Calculated properties

r2SCAN run on gallium yttrium nitride (Ga2YN3) (space group Immm) finished: lowest Γ-point phonon frequency excluding acoustic modes (imaginary reported as negative) = -272.0 cm⁻¹, direction-averaged optical dielectric constant = 8.474
CHGNet 0.3.0 (machine-learned potential) run on antifluorite magnesium stannide finished: bulk modulus K = 38 GPa [lab value: bulk modulus = 41.3 GPa (Voigt average from measured stiffnesses)]